Simulation summary

According to DFT-r2SCAN, chalcopyrite ZnSiAs2 has a nearest neighbours (Si–As) of 2.37 Å and a nearest neighbours (Zn–As) of 2.45 Å. According to DFT-r2SCAN, the (01-12) surface of Cu3O2 (R-3m) (ending in O over 2 Cu and, on the other side, ending in Cu over O) has a mean surface energy of 0.49 J/m² and a mean tensile surface stress averaged over directions of -0.5 N/m.